First-principles data

With r²SCAN, we obtain for an O atom (bonded to 3 Ga; 3.56 Å from the defect) at an O vacancy (charge 0; the missing O was bonded to 3 Ga; nearest metals Ga at 1.3 Å, Ga at 1.4 Å, Ga at 3.0 Å, Ga at 3.2 Å and Ga at 3.5 Å) in amorphous Ga-Zn-O with Ga:Zn = 5:1 (remark: not checked against measurements; a learned potential made the glass; includes a lasting rearrangement of the glass; with the core hole its sign may differ) an initial-state O 1s binding energy relative to the average for oxygen in the defect-free film of -0.36 eV and an initial-state chemical shift of the O 1s XPS binding energy from the same atom's defect-free value of 0.12 eV.
Calculations on an O atom (bonded to 4 Ga; 2.67 Å from the defect) at interstitial H (charge +1; as a hydroxyl; nearest metals Ga at 2.3 Å, Ga at 2.6 Å, Ga at 2.8 Å, Ga at 2.8 Å and Ga at 2.8 Å) in amorphous In-Ga-O with In:Ga = 1:5 with r²SCAN (remark: not checked against measurements; a learned potential made the glass; without the cell's charged background, about 0.2 eV higher per unit of positive charge; with the core hole its sign may differ) yield an initial-state O 1s binding energy relative to the average for oxygen in the defect-free film of 0.44 eV and an initial-state chemical shift of the O 1s XPS binding energy from the same atom's defect-free value of 0.12 eV.
With r²SCAN, we obtain for an O atom (bonded to 1 In and 2 Ga; 2.34 Å from the defect) at interstitial H (charge +1; as a hydroxyl; nearest metals In at 2.5 Å, In at 2.7 Å, Ga at 2.7 Å, In at 2.7 Å and In at 2.9 Å) in amorphous In-Ga-O with In:Ga = 2:1 (remark: not checked against measurements; a learned potential made the glass; without the cell's charged background, about 0.2 eV higher per unit of positive charge; with the core hole its sign may differ) an initial-state O 1s binding energy relative to the average for oxygen in the defect-free film of 0.10 eV and an initial-state chemical shift of the O 1s XPS binding energy from the same atom's defect-free value of 0.14 eV.
With r²SCAN, we obtain for an O atom (bonded to 2 Ga and 2 Zn; 3.63 Å from the defect) at interstitial H (charge +1; as a hydroxyl; nearest metals Ga at 2.5 Å, Ga at 2.5 Å, Ga at 3.3 Å, Zn at 3.4 Å and Ga at 3.5 Å) in amorphous In-Ga-Zn oxide (In:Ga:Zn = 1:3:2) (remark: not checked against measurements; a learned potential made the glass; without the cell's charged background, about 0.2 eV higher per unit of positive charge; with the core hole its sign may differ) an initial-state O 1s binding energy relative to the average for oxygen in the defect-free film of 1.01 eV and an initial-state chemical shift of the O 1s XPS binding energy from the same atom's defect-free value of 0.07 eV.
Calculations on an O atom (bonded to 2 Ga and 1 Zn; 3.20 Å from the defect) at an O vacancy (charge 0; the missing O was bonded to 1 Ga and 2 Zn; nearest metals Ga at 1.5 Å, Zn at 1.6 Å, Zn at 1.8 Å, Zn at 2.9 Å and Zn at 3.8 Å) in amorphous Ga-Zn-O with Ga:Zn = 1:1 with r²SCAN (remark: not checked against measurements; a learned potential made the glass; with the core hole its sign may differ) yield an initial-state O 1s binding energy relative to the average for oxygen in the defect-free film of -0.50 eV and an initial-state chemical shift of the O 1s XPS binding energy from the same atom's defect-free value of 0.07 eV.
With r²SCAN, we obtain for an O atom (bonded to 2 In, 1 Ga and 1 Zn; 3.08 Å from the defect) at an O vacancy holding one H (charge -1; as H on metal; the missing O was bonded to 3 In and 1 Ga; nearest metals In at 2.2 Å, In at 2.6 Å, Ga at 2.7 Å, In at 2.8 Å and In at 3.3 Å) in amorphous In-Ga-Zn oxide (In:Ga:Zn = 5:1:6) (remark: not checked against measurements; a learned potential made the glass; it may ionize in a larger cell; metals trap two of the electrons, and in HSE06 such forms are almost never as stable as charge +1; without the cell's charged background, about 0.2 eV higher per unit of positive charge; with the core hole its sign may differ) an initial-state O 1s binding energy relative to the average for oxygen in the defect-free film of 0.06 eV and an initial-state chemical shift of the O 1s XPS binding energy from the same atom's defect-free value of -0.01 eV.
Calculations on an O atom (bonded to 2 Ga and 1 Zn; 3.92 Å from the defect) at an O vacancy holding two H (charge 0; as two H on metals; the missing O was bonded to 3 Ga; nearest metals Ga at 1.8 Å, Ga at 2.1 Å, Ga at 2.2 Å, Zn at 3.4 Å and Ga at 3.5 Å) in amorphous Ga-Zn-O with Ga:Zn = 2:1 with r²SCAN (remark: not checked against measurements; a learned potential made the glass; with the core hole its sign may differ) yield an initial-state O 1s binding energy relative to the average for oxygen in the defect-free film of -0.22 eV and an initial-state chemical shift of the O 1s XPS binding energy from the same atom's defect-free value of 0.04 eV.
Calculations on an O atom (bonded to 3 In and 1 Ga; 3.45 Å from the defect) at interstitial H (charge -1; as a hydroxyl; nearest metals In at 2.5 Å, In at 2.5 Å, In at 2.5 Å, Ga at 2.9 Å and Ga at 3.1 Å) in amorphous In-Ga-O with In:Ga = 1:2 with r²SCAN (remark: not checked against measurements; a learned potential made the glass; metals trap two of the electrons, and in HSE06 such forms are almost never as stable as charge +1; includes a lasting rearrangement of the glass; without the cell's charged background, about 0.2 eV higher per unit of positive charge; with the core hole its sign may differ) yield an initial-state O 1s binding energy relative to the average for oxygen in the defect-free film of -0.32 eV and an initial-state chemical shift of the O 1s XPS binding energy from the same atom's defect-free value of 0.00 eV.
Calculations on an O atom (bonded to 3 In and 1 Ga; 3.20 Å from the defect) at an O vacancy holding one H (charge +1; as H on metal; the missing O was bonded to 1 In and 2 Ga; nearest metals Ga at 1.6 Å, In at 2.2 Å, Ga at 2.8 Å, In at 3.4 Å and Ga at 3.6 Å) in amorphous In-Ga-O with In:Ga = 1:1 with r²SCAN (remark: not checked against measurements; a learned potential made the glass; includes a lasting rearrangement of the glass; without the cell's charged background, about 0.2 eV higher per unit of positive charge; with the core hole its sign may differ) yield an initial-state O 1s binding energy relative to the average for oxygen in the defect-free film of 0.50 eV and an initial-state chemical shift of the O 1s XPS binding energy from the same atom's defect-free value of 0.13 eV.
Calculations on an O atom (bonded to 3 Ga; 3.71 Å from the defect) at an O vacancy (charge +2; the missing O was bonded to 3 In and 1 Ga; nearest metals In at 2.4 Å, In at 2.5 Å, In at 2.5 Å, Ga at 2.5 Å and Ga at 3.2 Å) in amorphous indium gallium zinc oxide with an atomic ratio of In:Ga:Zn = 1:4:1 with r²SCAN (remark: not checked against measurements; a learned potential made the glass; includes a lasting rearrangement of the glass; without the cell's charged background, about 0.2 eV higher per unit of positive charge; with the core hole its sign may differ) yield an initial-state O 1s binding energy relative to the average for oxygen in the defect-free film of -0.28 eV and an initial-state chemical shift of the O 1s XPS binding energy from the same atom's defect-free value of -0.37 eV.
With r²SCAN, we obtain for an O atom (bonded to 1 In and 3 Zn; 2.78 Å from the defect) at interstitial H (charge +1; as a hydroxyl; nearest metals Zn at 2.4 Å, Zn at 2.5 Å, In at 2.6 Å, In at 2.9 Å and Zn at 2.9 Å) in amorphous In-Zn oxide (In:Zn = 1:3) (remark: not checked against measurements; a learned potential made the glass; includes a lasting rearrangement of the glass; without the cell's charged background, about 0.2 eV higher per unit of positive charge; with the core hole its sign may differ) an initial-state O 1s binding energy relative to the average for oxygen in the defect-free film of -0.10 eV and an initial-state chemical shift of the O 1s XPS binding energy from the same atom's defect-free value of -0.02 eV.
Calculations on an O atom (bonded to 3 Ga; 3.46 Å from the defect) at an O vacancy holding one H (charge -1; as H on metal; the missing O was bonded to 3 Ga; nearest metals Ga at 1.4 Å, Ga at 1.5 Å, Ga at 2.6 Å, Ga at 2.8 Å and Ga at 3.4 Å) in amorphous Ga2O3 with r²SCAN (remark: not checked against measurements; a learned potential made the glass; the structure isn't a minimum in HSE06; metals trap two of the electrons; without the cell's charged background, about 0.2 eV higher per unit of positive charge; with the core hole its sign may differ) yield an initial-state O 1s binding energy relative to the average for oxygen in the defect-free film of -0.22 eV and an initial-state chemical shift of the O 1s XPS binding energy from the same atom's defect-free value of -0.24 eV.
With r²SCAN, we obtain for an O atom (bonded to 3 In and 1 Ga; 3.20 Å from the defect) at an O vacancy holding one H (charge +1; as H on metal; the missing O was bonded to 2 In and 1 Ga; nearest metals In at 1.8 Å, In at 2.2 Å, Ga at 2.8 Å, In at 3.2 Å and In at 3.6 Å) in amorphous In-Ga-Zn oxide (In:Ga:Zn = 10:1:1) (remark: not checked against measurements; a learned potential made the glass; without the cell's charged background, about 0.2 eV higher per unit of positive charge; with the core hole its sign may differ) an initial-state O 1s binding energy relative to the average for oxygen in the defect-free film of -0.09 eV and an initial-state chemical shift of the O 1s XPS binding energy from the same atom's defect-free value of -0.22 eV.
Calculations on an O atom (neighbours In at 2.15 Å (which has 6 O), In at 2.16 Å (5 O), In at 2.22 Å (6 O), Zn at 2.39 Å (5 O)) in amorphous In-Zn-O with In:Zn = 2:1 (defect-free, quenched sample 5) with r²SCAN (remark: not checked against measurements; a learned potential made the glass) yield an initial-state O 1s binding energy relative to the average for oxygen in the defect-free film of -0.34 eV.
Calculations on an O atom (bonded to 2 Ga and 1 Zn; 2.73 Å from the defect) at an O vacancy with one H 2.4 Å away (charge -1; as H on metal; the missing O was bonded to 1 Ga and 3 Zn; the metals nearest to the vacant site are Zn at 1.6 Å, Ga at 1.8 Å, Zn at 2.0 Å, Zn at 2.5 Å and Zn at 3.5 Å) in amorphous Ga-Zn oxide (Ga:Zn = 1:2) with r²SCAN (remark: not checked against measurements; a learned potential made the glass; metals trap two of the electrons, and in HSE06 such forms are almost never as stable as charge +1; without the cell's charged background, about 0.2 eV higher per unit of positive charge; with the core hole its sign may differ) yield an initial-state O 1s binding energy relative to the average for oxygen in the defect-free film of 0.03 eV and an initial-state chemical shift of the O 1s XPS binding energy from the same atom's defect-free value of -0.10 eV.